{"formula": "Mo₂TiSi₂C₅", "sg": "R3m", "case": "Ta_{Ti}, substituted fraction x = 1/4", "xc": "PET-MAD-S 1.6 (machine-learned potential)", "ΔE_sub [eV]": 0.59}
{"formula": "In₃Cu₈Ag", "sg": "P3m1", "case": "neutral V_{Cu} (site 4 of 4), 36-atom supercell, referenced to the pure elements", "xc": "PET-OMAD-S (machine-learned potential)", "E_form [eV]": 0.74}
{"formula": "CuPt₇", "sg": "Fm3̄m", "case": "Fe_{Pt} (next to 12 Pt), substituted fraction x = 1/28", "xc": "PBEsol", "remark": "doubtful", "net spin magnetic moment per cell [μB]": 3.632}
{"formula": "La₈P₃NTe₄", "sg": "R3̄m", "case": "neutral V_{La} (next to 3 P and 3 Te), calculated in a cell of 32 atoms", "xc": "vdW-DF2", "density of electronic states g(E) within roughly 0.4 eV on either side of the Fermi level [states/eV per atom]": 0.396}
{"formula": "Sn₃Pb₃SeTe₅(110) surface", "sg": "P2/m", "case": "d_slab = 11.6 Å", "xc": "HSE06", "calculated band gap [eV]": 0.63}
{"formula": "Mg₂SrAs₂(101̄1) surface", "sg": "P3̄m1", "case": "d_slab = 6.8 Å", "xc": "BEEF-vdW", "ionization potential (IP) [eV]": 4.10}
{"formula": "Al₃Rh₂Fe", "sg": "P4/mmm", "xc": "PBEsol", "compression modulus [GPa]": 207}
{"formula": "A15 V₃Ge", "sg": "Pm3̄n", "case": "Be_{Ge}, substituted fraction x = 1/8", "xc": "HSE06", "density of electronic states g(E) within roughly 0.4 eV on either side of the Fermi level [states/eV per atom]": 0.931}
{"formula": "BaSr3Pd", "sg": "I4mm", "case": "(100) surface, 9.1 Å film", "xc": "HSE06", "work function [eV]": 2.53}
{"formula": "Cu₅Au", "sg": "P6̄2m", "case": "neutral V_{Cu} (next to 3 Au and 9 Cu), calculated in a cell of 36 atoms", "xc": "r²SCAN+D3(BJ)", "density of electronic states g(E) within roughly 0.4 eV on either side of the Fermi level [states/eV per atom]": 0.284}
{"formula": "Cu₃SrO₄", "sg": "Pm3̄n", "case": "In_{Cu}, substituted fraction x = 1/12", "xc": "optB88-vdW", "remark": "doubtful: it includes the strain energy of another functional's geometry", "ΔE_sub [eV]": -1.17}
{"formula": "Al₂Ga₃N₂As₃", "sg": "Cm", "case": "neutral Asᵢ, calculated in a cell of 40 atoms", "xc": "optB86b-vdW", "net spin magnetic moment per cell [μB]": 0.932, "largest atomic spin magnetic moment [μB]": 0.185}
{"formula": "In₃AgIr₂Y₃", "sg": "P31m", "xc": "r2SCAN", "a-axis lattice constant [Å]": 7.679, "lattice parameter c [Å]": 3.833}
{"formula": "Cd2SeTe", "sg": "Cm", "case": "(010) surface, 6.7 Å film", "xc": "r2SCAN", "surface energy [J m⁻²]": 0.28}
{"formula": "Ti₆N₅(110) surface", "sg": "C2/m", "case": "d_slab = 12.8 Å", "xc": "PBEsol", "work function [eV]": 3.29}
{"formula": "MgCdS2", "sg": "Cm", "xc": "PET-MAD-S 1.6 (machine-learned potential)", "V/N [Å³/atom]": 24.0}
{"formula": "Zn₂CuRu", "case": "film, in (110) orientation,, approximately 8 Å thick", "xc": "PBEsol", "work function [eV]": 4.71}
{"formula": "Pd₆YCa", "sg": "P6̄m2", "case": "neutral V_{Y}, 48-atom supercell, referenced to the pure elements", "xc": "HSE06", "remark": "doubtful: it includes the strain energy of another functional's geometry", "E_form [eV]": 5.87}
{"formula": "Nb3WMo2", "sg": "Cm", "case": "(010) surface, 9.6 Å film", "xc": "r²SCAN+SOC", "work function [eV]": 3.89}
{"formula": "CdMgSi₂P₄", "sg": "I4̄", "case": "Ge_{Si} (site 1 of 2), substituted fraction x = 1/8", "xc": "N12", "ΔE_sub [eV]": 0.44}
{"formula": "La₂OSe₂(110) surface", "sg": "Cmc2₁", "case": "d_slab = 8.0 Å", "xc": "PBEsol", "calculated lowest direct bandgap [eV]": 2.147}
{"formula": "NbO", "sg": "Pm3̄m", "case": "Cu_{Nb}, substituted fraction x = 1/12", "xc": "r2SCAN", "density of electronic states g(E) within roughly 0.4 eV on either side of the Fermi level [states/eV per atom]": 0.378}
{"formula": "Mo₂TaSe₄S₂", "sg": "Cm", "xc": "r²SCAN+D3(BJ)", "ΔEf [eV/atom]": -0.91}
{"formula": "Sn₃Ge₃Si", "sg": "P1", "case": "neutral V_{Si} (site 1 of 2), 42-atom supercell, referenced to the pure elements", "xc": "r2SCAN", "E_form [eV]": 1.65}
{"formula": "Sn₄Pd₃Ag₆Cu₃", "sg": "Cm", "xc": "r2SCAN", "V/N [Å³/atom]": 16.9}
{"formula": "Au₆TiZr", "sg": "C2/m", "case": "Na_{Zr}, substituted fraction x = 1/4", "xc": "PBEsol", "ΔE_sub [eV]": 1.50}
{"formula": "BiSF", "sg": "P3m1", "case": "sheet, 3 layers", "xc": "PET-MAD-S 1.6+D3(BJ) (machine-learned potential)", "cleavage energy [J m⁻²]": 0.52}
{"formula": "Nb₅Te₄", "sg": "I4/m", "xc": "OFR2", "density of electronic states g(E) within roughly 0.4 eV on either side of the Fermi level [states/eV per atom]": 0.654}
{"formula": "B8 AlAs", "case": "vanadium substitutional on Al, substituted fraction x = 1/36", "xc": "PBEsol", "spin polarization near the Fermi level [%]": 13.78, "net spin magnetic moment per cell [μB]": 1.383, "largest atomic spin magnetic moment [μB]": 1.550}
{"formula": "Pd₈Sc₂Te", "sg": "P4/mmm", "xc": "HISS", "density of electronic states g(E) within roughly 0.4 eV on either side of the Fermi level [states/eV per atom]": 0.196}
{"formula": "W₄Ta(100) surface", "sg": "I4/m", "case": "d_slab = 17.8 Å", "xc": "PET-OMat-S (machine-learned potential)", "surface energy [J m⁻²]": 3.45}
{"formula": "AlCuSTe", "sg": "Cc", "xc": "PET-OMat-S (machine-learned potential)", "compression modulus [GPa]": 63}